Computed values

| compound | symmetry | case | theory | remark | result |
|---|---|---|---|---|---|
| TaPd<sub>6</sub>Al intermetallic | P4/mmm | In<sub>Pd</sub> center (next to 4 Al and 8 Pd), sublattice concentration 1/24 | r²SCAN | - | near-Fermi-level density of states (DOS, window half-width ≈ 0.4 eV) 0.442 states/eV per atom |
| tantalum disulfide (TaS<sub>2</sub>) | - | N<sub>S</sub> center in a sheet, dopant: N, 12.5% | LDA | - | near-Fermi-level density of states (DOS, window half-width ≈ 0.4 eV) 0.365 states/eV per atom |
| Fe3Ge | Fm-3m | In substituting for Fe (next to 4 Fe and 4 Ge), 4.17% In | optPBE-vdW | - | near-Fermi-level density of states (DOS, window half-width ≈ 0.4 eV) 0.865 states/eV per atom; spin polarization near the Fermi level -4.88 %; largest single-site spin moment (m<sub>max</sub>) 2.513 μB |
| rock-salt ScSe | Fm-3m | - | MS-PBEl | - | near-Fermi-level density of states (DOS, window half-width ≈ 0.4 eV) 0.609 states/eV per atom |
| Ca<sub>2</sub>HfZrSb<sub>4</sub> (calcium hafnium zirconium antimonide) | P2/m | Bi<sub>Sb</sub> center (next to 3 Ca, 1 Hf and 2 Zr), sublattice concentration 1/16 | GGA-PBEsol | - | near-Fermi-level density of states (DOS, window half-width ≈ 0.4 eV) 0.280 states/eV per atom |
| Sc2TeSe | P-6m2 | neutral Se-on-Te antisite, 48-atom cell | MS-PBEl | - | near-Fermi-level density of states (DOS, window half-width ≈ 0.4 eV) 0.679 states/eV per atom |
| FeNiSe<sub>4</sub> (iron nickel selenide) | P2<sub>1</sub>/c | - | HSE | - | near-Fermi-level density of states (DOS, window half-width ≈ 0.4 eV) 0.054 states/eV per atom; spin polarization near the Fermi level 24.86 %; largest single-site spin moment (m<sub>max</sub>) 1.329 μB |
| GdPdIn intermetallic | P31m | neutral V<sub>Pd</sub> center (9-fold site), supercell of 27 atoms | GGA-PBEsol | - | near-Fermi-level density of states (DOS, window half-width ≈ 0.4 eV) 0.884 states/eV per atom; spin polarization near the Fermi level -24.97 %; net spin magnetisation per cell 64.84 μB; largest single-site spin moment (m<sub>max</sub>) 7.029 μB |
| Zr<sub>6</sub>CoAs<sub>2</sub> (zirconium cobalt arsenide) | P31m | - | GGA-PBEsol | - | near-Fermi-level density of states (DOS, window half-width ≈ 0.4 eV) 0.837 states/eV per atom |
| Ti3Sn | Pm-3m | As substituting for Sn, 1 in 8 | LDA | - | near-Fermi-level density of states (DOS, window half-width ≈ 0.4 eV) 1.478 states/eV per atom |
| PtNb<sub>2</sub>S<sub>4</sub>Se<sub>2</sub> | C2/m | neutral V<sub>Nb</sub> center, supercell of 27 atoms | rVV10 | - | near-Fermi-level density of states (DOS, window half-width ≈ 0.4 eV) 0.274 states/eV per atom |
| RhPt4Pd7 | P-3m1 | Zn substituting for Pd (site 4 of 4), 14.3% Zn | mBEEF | - | near-Fermi-level density of states (DOS, window half-width ≈ 0.4 eV) 1.307 states/eV per atom |
| YPdAuAg intermetallic | I-4m2 | neutral V<sub>Y</sub> center, supercell of 32 atoms | GGA-PBEsol | - | near-Fermi-level density of states (DOS, window half-width ≈ 0.4 eV) 0.380 states/eV per atom |
| Y2TeS | R3m | - | r²SCAN+SOC | doubtful: the average over energy may be far from the value at the Fermi level itself, and can even change the other way | near-Fermi-level density of states (DOS, window half-width ≈ 0.4 eV) 0.291 states/eV per atom |
| ordered W<sub>0.5</sub>Mo<sub>0.5</sub>Ge<sub>2</sub> | Cmmm | neutral V<sub>Ge</sub> center (next to 5 Ge, 3 Mo and 2 W), supercell of 36 atoms | r²SCAN | - | near-Fermi-level density of states (DOS, window half-width ≈ 0.4 eV) 0.338 states/eV per atom |
| Mn<sub>3</sub>Fe<sub>2</sub>Ge<sub>3</sub> (manganese iron germanide) | Fmmm | - | TM | - | near-Fermi-level density of states (DOS, window half-width ≈ 0.4 eV) 0.628 states/eV per atom; spin polarization near the Fermi level -23.49 %; largest single-site spin moment (m<sub>max</sub>) 2.189 μB |